We ran GGA-PBEsol on GaAlSTeSe [P1] (P1 configuration, 71% heteroatomic pairs) and found that its V/N is 26 A^3/atom. We ran AM05 on Al7N2P5 [I-4m2] and found that its electron effective mass is 0.24 mₑ. When C4H12F4O2S2Sn2 [P-1] is calculated with HSE06+D3, the calculated E_g (direct) is 5.463 eV. When SrB2PtO6 [R-3] is calculated with DFT-LDA, the V/N is 11 A^3/atom. We ran HSE on La2NAs [P4/mmm] and found that its formation energy per atom is -1.2 eV atom⁻¹. We ran r2SCAN+SOC on BaSrZrTaO6 [P4/nmm] (+2.25% shear deformation between [001] and [110]) and found that its calculated electronic band gap is 0.0 eV. When the Nb-Co-Pt compound Nb3Co8Pt [P3m1] (9 GPa) is calculated with r²SCAN, the volumetric change is -3.904 %. When the V-Cu-Cd compound VCuCd2 [P4/mmm] (in the VCuGa2 lattice) is calculated with DFT-LDA, the net spin moment is 0.0 μ_B/atom.